With r²SCAN, we obtain for VSr2TlO6 [P2_1/c] a mean atomic volume of 13 Å^3/atom.

With r²SCAN, we obtain for Mo2Ni3Ir3 [P-6m2] a formation energy from the elements of -0.2 eV/atom.

With r²SCAN, we obtain for Cu4NaTe3 [P-6m2] a magnetic moment per atom of 0.0 μ_B/atom.

Calculations on VAuCs2S4 [Fddd] with r2SCAN+rVV10 yield a magnetic moment per atom of 0.0 μ_B/atom.

With r2SCAN+U, we obtain for VRuO5 [C2/c] a formation energy from the elements of -1.7 eV/atom.

Calculations on As2O3 [C2] with r2SCAN+D4 yield a magnetic moment per atom of 0.0 μ_B/atom.

With r2SCAN+rVV10, we obtain for HgPtC2N2 [Pmn2_1] a formation energy from the elements of 0.4 eV/atom.

With r²SCAN, we obtain for AlSiTe3 [P-31m] a mean atomic volume of 31 Å^3/atom.

With GGA-PBE, we obtain for Sr2Nb5O9 [P4/mmm] a shear modulus of 98 GPa and an elastic modulus of 249 GPa.

With r2SCAN+U+rVV10, we obtain for Mn2MgCs3Cl9 [R3m] a formation energy from the elements of -2.1 eV/atom.

With r²SCAN, we obtain for Sn2V6HfGe4 [P6/mmm] a ρ_calc of 8.04 g cm⁻³, a cohesive energy of 4.72 eV/atom and a D(EF) of 0.471 per eV per atom.

Calculations on CaSO4·2H2O gypsum with r2SCAN+rVV10 yield a calculated bandgap of 6.6 eV.